We ran HSE06 (partly with r2SCAN force constants) + T-matrix on a nitrogen interstitial defect in cubic boron monoarsenide [F-43m, #216] (in the q = +1 charge state) (remark: not checked against measurements; from a small supercell, whose images affect the defect strongly; rough, as an atom is too loosely held to be harmonic) and found that its resonant frequency of phonon–defect scattering is 3.1 THz. When a cadmium interstitial defect in elemental silicon-I (total spin moment of 1 μB in the +1 charge state and 0 μB in the 0 charge state, with a metastable structure in the +1 charge state) is calculated with HSE (remark: one charge is never the lowest (negative U); one vibration describes it poorly; such values missed their lab check), the Huang–Rhys factor for lattice relaxation after the charge-state change 0 → +1, evaluated in charge state +1 is 17, the effective vibrational energy ħΩ of the charge +1 state along the +1/0 configuration coordinate is 9 meV, the Huang–Rhys factor for lattice relaxation after the charge-state change +1 → 0, evaluated in charge state 0 is 50, the effective vibrational energy ħΩ of the charge 0 state along the +1/0 configuration coordinate is 11 meV and the PL band width W(0 K) for electron capture by the +1 state is 0.08 eV. When Hf in place of one Ru atom in the top plane of the Ru(0001) surface is calculated with BEEF-vdW on rescaled rev-vdW-DF2 geometries (remark: the same calculation in rev-vdW-DF2 missed its lab check on pure metals), the energy to replace one ruthenium atom with hafnium using the elemental solids as reservoirs is -1.49 eV and the segregation energy E_seg with respect to the same type of site at a depth of 4.2 Å (negative if this site is favoured) is -0.88 eV. We ran PBEsol (partly with r2SCAN force constants) + T-matrix and Boltzmann transport on a hydrogen interstitial defect in zinc-blende aluminium arsenide (charge state +1, free-carrier scattering neglected, defect concentration 1 × 10²⁰ cm⁻³) (remark: the same calculation in r2SCAN missed its lab check on dopants that give free carriers; the defect's scattering is probably a little low; rough, as an atom is too loosely held to be harmonic) and found that its κ_lat at 300 K with boundary scattering (L = 20 nm) is 6.30 W/m·K, its κ_lat at 300 K with boundary scattering (L = 100 nm) is 12.4 W/m·K and its κ_lat at 300 K with boundary scattering (L = 1000 nm) is 18.0 W/m·K. When the gas-phase reaction Ti(C5Me5)(OtBu)3 → Ti(C5Me5)(OH)(OtBu)2 + Me2C=CH2 is calculated with transition-state theory on r2SCAN-D4//PBE0-D3(BJ) (remark: not checked against measurements), the base-10 logarithm of the high-pressure limiting rate constant (in s⁻¹) at 200 °C is -9.4, the base-10 logarithm of the high-pressure limiting rate constant (in s⁻¹) at 300 °C is -5.4 and the base-10 logarithm of the high-pressure limiting rate constant (in s⁻¹) at 400 °C is -2.5. When polar orthorhombic (Pca21) ZrO2 with Nd on 6.25% of the cation sites and compensating vacancies on 1.56% of the O sites (fully relaxed Zr30Nd2O63 supercell, one special quasi-random structure) is calculated with r2SCAN+rVV10, the Z*(Nd), mean is 4.18 e, the Z*(Zr), mean is 5.35 e and the Z*(O), mean is -2.68 e. We ran HSE on interstitial Mo in B4C [Cm] (remark: a lower state may be missing; less sure for a partly filled d or f shell; the host's gap may be too narrow; this method missed its lab check) and found that its (-/0) thermodynamic transition level above the valence band edge is 2.66 eV, its (-/0) thermodynamic transition level below the conduction band edge is 1.13 eV, its (2-/-) thermodynamic transition level above the valence band edge is 3.01 eV and its (2-/-) thermodynamic transition level below the conduction band edge is 0.79 eV. We ran RPBE on rescaled rev-vdW-DF2 geometries on Ag substituting for one Ni atom at a depth of 3.8 Å in Si-terminated NiSi2(111) (remark: the same calculation in rev-vdW-DF2 missed its lab check on pure metals; metastable, as a structure with a displaced host atom lies lower) and found that its energy to replace one nickel atom with silver, using solid silver and ferromagnetic solid nickel as reservoirs is 3.33 eV.